First-principles data

* CeCuAl3(112) slab (space group I4mm, No. 107), terminated by Cu over CeAl2: r²SCAN vacuum work function 3.8 eV